Calculated properties

| formula | case | theory | remark | ¹⁷O quadrupolar coupling constant C_Q [MHz] |
|---|---|---|---|---|
| a-In-Ga-O (cation ratio In:Ga = 1:1) | O atom (bonded to 2 In and 1 Ga; 2.65 Å from the defect) at an O vacancy (charge +2; the missing O was bonded to 3 In and 1 Ga; nearest metals In at 2.2 Å, Ga at 2.3 Å, In at 2.5 Å, In at 2.6 Å and Ga at 3.8 Å) | HSE06 on r2SCAN geometries | such values missed their lab check; a learned potential made the glass | 6.68 |